PBEsol run on orthorhombic AlHfZn (013) surface (Imma) finished: work function = 4.1 eV
r2SCAN run on orthorhombic CuLa3O (010) surface (Cmcm) finished: work function = 2.8 eV
r2SCAN run on cubic InLi2Pt (110) surface (F-43m) finished: work function = 3.9 eV
r2SCAN+rVV10 run on tetragonal In2La4O (001) surface (I4/mmm) finished: work function = 2.7 eV
r2SCAN run on B27-titanium monoboride (210) surface finished: work function = 4.2 eV
r2SCAN run on ScTi4N5 (Immm), (105) surface finished: work function = 2.5 eV
r2SCAN run on hexagonal Ga4Nb5 (10-11) surface (P6_3/mcm) finished: work function = 4.1 eV
r2SCAN+rVV10 run on Hf2TiN (Immm), (001) surface finished: work function = 3.6 eV